{"compound": "Ag1 Bi1 Cl1 P1", "space_group": "R3m", "method": "PBEsol+D3", "elastic constant C13 [GPa]": 55.47, "elastic constant C33 [GPa]": 72.93, "elastic constant C44 [GPa]": 17.08, "Poisson's ratio (Hill average)": 0.378}